Computed values

| Formula | Space group | Case | Method | Result |
|---|---|---|---|---|
| Ag$_{11}$V$_{4}$O$_{16}$ (silver vanadium oxide) | P$\bar{1}$, triclinic | neutral Vac$_\text{O}$, μ_O at the O-rich limit | r2SCAN | formation enthalpy 2.7 eV |
| Ta$_{4}$Mo$_{3}$S$_{14}$ (tantalum molybdenum sulfide) | R3, rhombohedral | - | r2SCAN | density ρ 5.86 g/cc; signed distance to the hull of all other phases (positive above) 11 meV atom⁻¹; energy of cohesion 5.38 eV atom⁻¹; total DOS at the Fermi energy 0.28 per eV per atom |